Simulation summary

Tl2Cu2ThSe4 (space group C2/m, monoclinic)
functional: r2SCAN+rVV10
electron mass (at 23° from the normal to the ab plane): 0.46 m_e
electron mass (along b): 0.59 m_e
electron mass (along [10−1]): 0.98 m_e

Na2SbF5 (sodium pentafluoroantimonate(III)) (space group P2_12_12_1, orthorhombic)
functional: r2SCAN meta-GGA
electron mass (along a): 1.1 m_e
electron mass (along b): 2.5 m_e
electron mass (along c): 3.2 m_e

CrTeI (space group P3m1, trigonal)
functional: r2SCAN+rVV10
electron mass (in the ab plane): 0.66 m_e
electron mass (along c): 1.0 m_e

MgAl2O4 (magnesium aluminum oxide) (space group Imma, orthorhombic)
functional: r2SCAN meta-GGA
electron mass (along a): 0.37 m_e
electron mass (along c): 0.41 m_e
electron mass (along b): 0.41 m_e

RbPbVBr6 (space group C2, monoclinic)
functional: r2SCAN+U+rVV10
electron mass (along b): 10 m_e
electron mass (at 4° from the normal to the bc plane): 22 m_e

LaHIBr (space group R3m)
functional: r2SCAN+rVV10
electron mass (in the ab plane): 1.6 m_e
electron mass (along c): 12 m_e

MgBeSe2 (space group I-42d, tetragonal)
functional: r2SCAN meta-GGA
electron mass (in the ab plane): 0.36 m_e
electron mass (along c): 0.49 m_e

Cs4HgSb2 (space group R-3m, rhombohedral)
functional: r2SCAN+rVV10
electron mass (in the ab plane): 0.33 m_e
electron mass (along c): 0.27 m_e